Calculated properties

Crystal; Case; Theory; Remark; C_Q (e²qQ/h) of ⁷¹Ga [MHz]; Electric field gradient asymmetry parameter
underdense amorphous InGaZnO4 of density 5.53 g/cm³; "Ga atom (bonded to 5 O; 3.62 Å from the defect) at an O vacancy (charge +2; the missing O was bonded to 1 In and 2 Ga; nearest metals In at 2.3 Å, Ga at 2.5 Å, Zn at 2.9 Å, Ga at 3.1 Å and Ga at 3.5 Å)"; DFT (r2SCAN); "such values missed their lab check; a learned potential made the glass"; -18.2; 0.85
Ga2O3 in the amorphous phase; "Ga atom (bonded to 5 O; 3.94 Å from the defect) at interstitial H (charge -1; as a hydroxyl; nearest metals Ga at 2.5 Å, Ga at 2.6 Å, Ga at 2.6 Å, Ga at 2.7 Å and Ga at 3.0 Å)"; DFT (r2SCAN); "such values missed their lab check; a learned potential made the glass; metals trap two of the electrons, and in HSE06 such forms are almost never as stable as charge +1"; 15.2; 0.20